Ta (Im-3m), interstitial Ta at the 1/2⟨111⟩ 71° mixed dislocation, Burgers vector 1/2⟨111⟩, line along ⟨111⟩, glide plane (110), one defect per 8.5 Å of line / PBEsol / separation between the most favourable binding site and the centre of the dislocation core: 1.7 Å / excess Voronoi volume of its most stable site in the clean dislocation core: 6.5 %